First-principles data

| formula | system | method | remark | result |
|---|---|---|---|---|
| an isolated pair of neutral Cl and Ni atoms | lowest electronic state found, classical scattering by the repulsive part of the potential, by centre-of-mass energy | scalar-relativistic CCSD(T) | not checked against measurements | cross section for momentum transfer at an energy of 100 eV 2.91 Å²; cross section for momentum transfer at an energy of 300 eV 1.77 Å²; cross section for momentum transfer at an energy of 1000 eV 0.947 Å²; cross section for momentum transfer at an energy of 3000 eV 0.449 Å² |
| Pb-alloyed RP Sr₂TiO₄ (4 Sr → Pb per 4 f.u.) | lowest arrangement found, stress-free, space group P21/m, the ideal Ruddlesden-Popper cell's axes a ≤ b, single domain at 0 K and fixed strain | DFT (PBEsol) | the same calculation in r2SCAN+rVV10 missed its lab check | dielectric constant along a between fields of ±1 MV/cm 59.7; electric-field-induced polarisation in the a direction at 1 MV/cm 5.20 μC/cm²; stored energy density at 1 MV/cm along a 2.57 J/cm³ |
| C(CHCH)CHCHCHCH ring adsorbed on Ru(0001) | - | rev-vdW-DF2 | - | shortest interfacial C–Ru bond, adsorbate C to surface Ru 2.06 Å; maximum C–C bond distance in the adsorbate 1.48 Å |
| the reaction MoO(CH3)Cl* → Mo(CH3)Cl* + O* on Mo(110) | - | harmonic transition-state theory on RPBE//rev-vdW-DF2 | - | log10(k_1/s⁻¹), forward step, T = 200 °C 12.5; log10(k_1/s⁻¹), forward step, T = 300 °C 12.6; log10(k_1/s⁻¹), forward step, T = 400 °C 12.8; 300 °C reverse rate constant per site at unit coverages, log10(k/s⁻¹) 4.7 |
| aqueous cleavage of the Ge-N bond of Ge(OH)3-NHGeH3 (a cluster model of germanium oxynitride) by H3PO4 | 3 further explicit waters, etchant at 1 mol/L, associative path | ωB97M-V/SMD//B3LYP-D4 | this method missed its lab check | electronic energy change on forming the reactant complex from the isolated reactants -82.2 kJ/mol; electronic energy of the first saddle point (Ge–O bond formation) measured from the separated reactants -78.1 kJ/mol; adduct-intermediate electronic energy measured from the reactants at infinite separation -115.0 kJ/mol; electronic energy ΔE of the second TS (rupture of the Ge–N bond) measured from the separated reactants -60.1 kJ/mol; ΔE_elec of the product complex vs. separated reactants -119.2 kJ/mol |
| Al(CH₃CH(CH₂)CH₃)I2* → Al(CH₃CH(CH₂)CH₃)I* + I* on the Al/Sc-terminated Al₃Sc(111) surface | - | optB88-vdW//rev-vdW-DF2 | the same calculation in rev-vdW-DF2 missed its lab check | activation barrier relative to the adsorbed reactant 0.09 eV; saddle-point energy with respect to the gaseous reactant -2.40 eV |
| hydrogen interstitial in low-density a-InGaZnO₄ with a density of 5.24 g cm⁻³ | charge -1, as a hydroxyl whose O is bonded to Zn at 1.95 Å, In at 2.19 Å, with the next O 2.64 Å from H | r2SCAN meta-GGA | a learned potential made the glass; this method's wavenumbers just missed their lab check | harmonic vibrational frequency of the O-H stretch 3782 cm^-1; bond length d(O-H) 0.963 Å; H Bader charge 0.56 e |
| BC(ads) on Al₃Ta(110) with Al termination | - | rev-vdW-DF2 | - | net atoms-in-molecules (AIM) charge of the adsorbate -2.54 e; work function change upon adsorption at one adsorbate per 1.4 nm² 0.33 eV; highest adsorbate normal-mode frequency (harmonic approximation) 1223 cm^-1 |